* zincblende AlP in No. 216, +3.6% uniaxial strain along [111], other dimensions held: r2SCAN+D3(BJ)-ATM ΔE vs. the undeformed cell 14.46 meV/atom, axial stress under uniaxial loading (tensile positive) 6.188 GPa
* CsRbHCl in R3m, +0.8% biaxial strain in the (0001) plane: MS-PBEl ΔE vs. the undeformed cell 0.207 meV/atom, mean in-plane stress σ∥ (positive = tensile) 0.138 GPa
* Zn₂PN₃ in No. 36, +2% uniaxial strain along [100], other dimensions held: r2SCAN ΔE vs. the undeformed cell 4.375 meV/atom, axial stress under uniaxial loading (tensile positive) 6.625 GPa
* ordered Ga₀.₅Al₀.₅P in No. 115, -2.4% biaxial strain in the (110) plane, other dimensions held: PET-OMat-S (machine-learned potential) ΔE vs. the undeformed cell 14.22 meV/atom, mean in-plane stress σ∥ (positive = tensile) -4.774 GPa
* CuAu-ordered CuAlSe₂, +1.6% uniaxial strain along [110]: PET-MAD-S 1.6+D3(BJ) (machine-learned potential) ΔE vs. the undeformed cell 0.630 meV/atom, axial stress under uniaxial loading (tensile positive) 0.620 GPa
* ordered Hg₀.₂₅Zn₀.₇₅Se₀.₅Te₀.₅ in No. 156, +1.5% uniaxial strain along [11-20]: SevenNet-0+D3(BJ) (machine-learned potential) ΔE vs. the undeformed cell 0.614 meV/atom, axial stress under uniaxial loading (tensile positive) 0.478 GPa
* Ba4O3 in P-43m, +1.2% biaxial strain in the (111) plane: mBEEF ΔE vs. the undeformed cell 1.158 meV/atom, mean in-plane stress σ∥ (positive = tensile) 0.628 GPa
* AlInGa2As3Sb in Amm2, +3% biaxial strain in the (001) plane: r2SCAN ΔE vs. the undeformed cell 13.24 meV/atom, mean in-plane stress σ∥ (positive = tensile) 2.645 GPa
* MgPbSn₄Se₆ in No. 10, +3.6% shear strain between [001] and [010]: r2SCAN ΔE vs. the undeformed cell 4.245 meV/atom, shear stress 1.412 GPa
* Ca₂In₂S₅ in No. 164, -0.8% biaxial strain in the (0001) plane: rVV10 ΔE vs. the undeformed cell 0.933 meV/atom, mean in-plane stress σ∥ (positive = tensile) -0.738 GPa
* Ag₂SiS₃ in No. 9, -2% uniaxial strain along [010]: AM05 ΔE vs. the undeformed cell 1.544 meV/atom, axial stress under uniaxial loading (tensile positive) -1.176 GPa
* Sc₃Cu₂Zn in No. 123, +1% uniaxial strain along [110], other dimensions held: MACE-MPA-0 (machine-learned potential) ΔE vs. the undeformed cell 0.729 meV/atom, axial stress under uniaxial loading (tensile positive) 1.308 GPa
* Sn9Si in R3m, +3% biaxial strain in the (0001) plane: GFN1-xTB (tight binding) ΔE vs. the undeformed cell 17.83 meV/atom, mean in-plane stress σ∥ (positive = tensile) 2.850 GPa
* BaSb₂O₆ in No. 123, +1% biaxial strain in the (001) plane: PET-OMAD-S (machine-learned potential) ΔE vs. the undeformed cell 2.672 meV/atom, mean in-plane stress σ∥ (positive = tensile) 2.940 GPa
* Ga₄As₂BiP in No. 82, -0.8% biaxial strain in the (110) plane: PBEsol ΔE vs. the undeformed cell 1.250 meV/atom, mean in-plane stress σ∥ (positive = tensile) -1.073 GPa
* Al6P5As in C222, +2.4% uniaxial strain along [010]: PBEsol ΔE vs. the undeformed cell 3.081 meV/atom, axial stress under uniaxial loading (tensile positive) 2.047 GPa
* Ti₄ZnInN₂ in No. 187, -2% uniaxial strain along [1-100]: PET-MAD-S 1.6 (machine-learned potential) ΔE vs. the undeformed cell 3.962 meV/atom, axial stress under uniaxial loading (tensile positive) -4.655 GPa
* ordered Mg₀.₅Cd₀.₅SiP₂ in No. 82, +2.4% biaxial strain in the (001) plane, other dimensions held: LDA ΔE vs. the undeformed cell 13.24 meV/atom, mean in-plane stress σ∥ (positive = tensile) 4.053 GPa
* zincblende CdSe in No. 216, +2% biaxial strain in the (110) plane, other dimensions held: AM05 ΔE vs. the undeformed cell 8.197 meV/atom, mean in-plane stress σ∥ (positive = tensile) 2.156 GPa
* ordered PbSe₀.₅Te₀.₅ in No. 129, +0.8% biaxial strain in the (001) plane: PBEsol ΔE vs. the undeformed cell 1.664 meV/atom, mean in-plane stress σ∥ (positive = tensile) 1.050 GPa
* ScSbSe₃ in No. 11, -1% uniaxial strain along [100]: PET-OMAD-S+D3(BJ) (machine-learned potential) ΔE vs. the undeformed cell 0.092 meV/atom, axial stress under uniaxial loading (tensile positive) -0.392 GPa
* ordered MgSiP₀.₅Sb₀.₅As in No. 5, -3% biaxial strain in the (001) plane: r2SCAN ΔE vs. the undeformed cell 15.66 meV/atom, mean in-plane stress σ∥ (positive = tensile) -3.501 GPa
* RaSr₂Se₃ in No. 164, -1% biaxial strain in the (11-20) plane: PBEsol ΔE vs. the undeformed cell 1.681 meV/atom, mean in-plane stress σ∥ (positive = tensile) -0.844 GPa
* NbVO5 in Ama2, +2.4% biaxial strain in the (001) plane: PBEsol ΔE vs. the undeformed cell 3.831 meV/atom, mean in-plane stress σ∥ (positive = tensile) 1.307 GPa